gaseous CHF2O, name: difluoromethoxy radical by ωB97X-D3(BJ) -> partial charge per F atom (Hirshfeld) -0.10 e, sum of Hirshfeld atomic charges in the CH group 0.27 e, stockholder (Hirshfeld) charge on O -0.07 e, Hirshfeld spin on each F 0.02, Hirshfeld spin on the CH unit 0.13, Hirshfeld spin population on the O atom 0.84
gaseous C2F4, name: tetrafluoroethylene by ωB97X-D3(BJ) -> partial charge per F atom (Hirshfeld) -0.05 e, partial charge per C atom (Hirshfeld) 0.10 e
gaseous N2F2, name: difluorodiazene by ωB97X-D3(BJ) -> partial charge per F atom (Hirshfeld) -0.04 e, partial charge per N atom (Hirshfeld) 0.04 e
gaseous C6F14, name: perfluorohexane by ωB97X-D3(BJ) -> partial charge per F atom (Hirshfeld) -0.07 e, minimum Hirshfeld charge on a single C atom 0.13 e, maximum Hirshfeld partial charge among the C atoms 0.22 e
gaseous F2⁻, doublet, much stretched, anion of: fluorine by ωB97X-D3(BJ) -> partial charge per F atom (Hirshfeld) -0.50 e, Hirshfeld spin on each F 0.50
gaseous CHF2CN⁺, doublet, cation of: difluoroacetonitrile by ωB97X-D3(BJ) -> partial charge per F atom (Hirshfeld) 0.06 e, sum of Hirshfeld atomic charges in the CH group 0.50 e, partial charge (Hirshfeld) of the C not bound to any H 0.25 e, stockholder (Hirshfeld) charge on N 0.13 e, Hirshfeld spin on each F 0.07, Hirshfeld spin on the CH unit 0.27
gaseous CF3CN, name: trifluoroacetonitrile by ωB97X-D3(BJ) -> partial charge per F atom (Hirshfeld) -0.05 e, minimum Hirshfeld charge on a single C atom 0.06 e, maximum Hirshfeld partial charge among the C atoms 0.26 e, stockholder (Hirshfeld) charge on N -0.16 e
gaseous C2F5COF, name: pentafluoropropionyl fluoride by ωB97X-D3(BJ) -> partial charge per F atom (Hirshfeld) -0.06 e, minimum Hirshfeld charge on a single C atom 0.11 e, maximum Hirshfeld partial charge among the C atoms 0.21 e, stockholder (Hirshfeld) charge on O -0.19 e
gaseous CF3SH, name: trifluoromethanethiol by ωB97X-D3(BJ) -> partial charge per F atom (Hirshfeld) -0.08 e, stockholder (Hirshfeld) charge on C 0.19 e, sum of Hirshfeld atomic charges in the SH group 0.06 e
gaseous C2F4⁺, doublet, cation of: tetrafluoroethylene by ωB97X-D3(BJ) -> partial charge per F atom (Hirshfeld) 0.09 e, partial charge per C atom (Hirshfeld) 0.31 e, Hirshfeld spin on each F 0.09, Hirshfeld spin on each C 0.31
gaseous C2F4⁻, doublet, anion of: tetrafluoroethylene by ωB97X-D3(BJ) (remark: the ion is at best metastable) -> partial charge per F atom (Hirshfeld) -0.17 e, partial charge per C atom (Hirshfeld) -0.15 e, Hirshfeld spin on each F 0.05, Hirshfeld spin on each C 0.40
gaseous (CF3)2CO, name: hexafluoroacetone by ωB97X-D3(BJ) -> partial charge per F atom (Hirshfeld) -0.06 e, minimum Hirshfeld charge on a single C atom 0.10 e, maximum Hirshfeld partial charge among the C atoms 0.21 e, stockholder (Hirshfeld) charge on O -0.16 e
gaseous 2-C4F6⁻, doublet, anion of: hexafluoro-2-butyne by ωB97X-D3(BJ) -> partial charge per F atom (Hirshfeld) -0.13 e, minimum Hirshfeld charge on a single C atom -0.29 e, maximum Hirshfeld partial charge among the C atoms 0.17 e, Hirshfeld spin on each F 0.00, lowest Hirshfeld atomic spin density among the C atoms 0.08, maximum Hirshfeld spin population on a single C atom 0.39
gaseous PhCF3⁺, doublet, cation of: trifluoromethylbenzene by ωB97X-D3(BJ) -> partial charge per F atom (Hirshfeld) -0.06 e, lowest Hirshfeld charge on any C atom not bonded to H 0.01 e, highest Hirshfeld net atomic charge on one carbon with no bonded hydrogen neighbours 0.25 e, minimum Hirshfeld group charge q(CH) 0.14 e, most positive Hirshfeld charge on a single CH group 0.24 e, Hirshfeld spin on each F 0.00